We ran hybrid DFT (HSE06) on the Zn_Ga-Al_Ga associate in InGaZnO4 (space group P2/m, #10) (Ga and Zn ordered in rows, charge 0, spin 1/2, about Cs symmetry, nucleus: In with 6 O at 2.15 to 2.27 Å, 3.12 Å from the atom with the most spin) (remark: the isotropic part lacks core polarization) and found that its A_iso(¹¹⁵In) is -13.2 MHz and its anisotropic ¹¹⁵In hyperfine interaction constant b (A∥ = a + 2b) is -0.63 MHz.

We ran DD-PBE0 on HSE06 geometries on the O_i defect in bixbyite In2O3 (space group Ia-3, #206) (charge +1, spin 1/2, about C1 symmetry, nucleus: In with 6 O at 2.12 to 2.24 Å, 4.62 Å from the atom with the most spin) (remark: the isotropic part lacks core polarization) and found that its A_iso(¹¹⁵In) is -6.22 MHz and its anisotropic ¹¹⁵In hyperfine interaction constant b (A∥ = a + 2b) is 0.18 MHz.

When the Va_In defect in InP (charge 0, spin 1/2, about Cs symmetry, nucleus: In with 3 P at 2.59 to 2.70 Å and 1 In at 3.09 Å, 3.65 Å from the atom with the most spin, mean of 2 alike) is calculated with r²SCAN on HSE06 geometries (remark: a lower, rearranged state exists; the state is in doubt; the isotropic part lacks core polarization; in a test radical the isotropic part was over 25% off the all-electron value), the A_iso(¹¹⁵In) is 512 MHz and the anisotropic ¹¹⁵In hyperfine interaction constant b (A∥ = a + 2b) is 21.7 MHz.